{"formula": "clean (0001) surface of ruthenium", "case": "reaction [C4H11O3P]* + Ru(dmbd)(CO)3 → [C4H11O3P]Ru(dmbd)(CO)2* + CO (Ru(dmbd)(CO)3 = tricarbonyl(2,3-dimethylbutadiene)ruthenium) at a full inhibitor layer of butylphosphonic acid (bound by BuPO3H2 → PC4H10O3* + ½ H2; 5.7 per nm²), less one molecule per cell,, surface cell area 1.57 nm²", "xc": "optB88-vdW//r2SCAN+rVV10", "remark": "not checked against measurements; a spectator ligand has slipped on or left its metal; the reference layer relaxed to a lower form", "reaction energy from the separated reactants to the adsorbed products [eV]": 2.03, "reaction energy between isolated reactants and isolated products [eV]": 2.02}